| Formula | Symmetry | System | Functional | Calculated minimum direct energy gap [eV] |
|---|---|---|---|---|
| AlGa2AsSb2 | Imm2, no. 44 | (100)-oriented surface, 4.3 Å thick layer | HSE06@PBE | 1.366 |
| γ-triphosphorus pentanitride | Imm2, no. 44 | (100)-oriented surface, 5.2 Å thick layer | hybrid DFT (HSE06) | 0.436 |
| KCsSiF6 | F-43m, no. 216 | (110)-oriented surface, 6.1 Å thick layer | DFT (PBEsol) | 6.652 |
| Bi2Sb2SeTe5 | Cm, no. 8 | two-dimensional (2D) nanosheet, 1L | DFT-LDA | 1.081 |